Calculated properties

| crystal | space group | system | method | remark | result |
|---|---|---|---|---|---|
| Ti5Mo4 | P-3m1 | (10-10) in-plane biaxial strain of -1.2% | PET-OMat-S (machine-learned potential) | - | strain-induced change in total energy 1.697 meV/atom; average in-plane stress (tensile positive) -1.554 GPa |
| Ni7Zn | Fm-3m | - | GGA-PBEsol | doubtful | total magnetic moment per atom 0.4 μB/atom |
| SrHg2Ga2 | P4/nmm | -1% biaxial strain in the (110) plane | r²SCAN | doubtful | near-Fermi-level density of states (DOS, window half-width ≈ 0.2 eV) 0.324 states/eV per atom |
| Al2Te5 | C2/c | - | r2SCAN+rVV10 | - | atomic volume 33 Å3/atom |
| CO2 | P6222 | - | HSE06 | - | electron effective mass m* 1.13 m0 |
| Rh4Au2Ni5 | P-1 | at the lattice parameters of Co2Rh4Ni5 | LDA | doubtful | total magnetic moment per atom 0.0 μB/atom |
| RuO4 | C2/c | (001) in-plane biaxial strain of -1% | BEEF-vdW | - | electron effective mass m* 2.92 m0 |
| Ag2SnTiTe4 | Fmm2 | - | vdW-DF2 | - | formation enthalpy -0.3 eV atom⁻¹ |
| Au6Si2O7 | C2/m | - | HSE06 | doubtful | computed minimum direct band gap 0.661 eV |
| LaTa2Si2 | I4/mmm | - | PET-OMAD-S (machine-learned potential) | - | single-crystal elastic constant C11 143.9 GPa; single-crystal elastic constant C12 157.1 GPa; single-crystal elastic constant C13 78.88 GPa; single-crystal elastic constant C33 213.9 GPa; single-crystal elastic constant C44 96.54 GPa |
| C6H10O3 | P32 | - | HSE06+D3(BJ) | - | computed electronic band gap 6.4 eV |
| Ti3Sn | Pm-3m | +1.6% biaxial strain in the (001) plane | LDA | doubtful: the average over energy may be far from the value at the Fermi level itself, and can even change the other way | near-Fermi-level density of states (DOS, window half-width ≈ 0.2 eV) 1.403 states/eV per atom |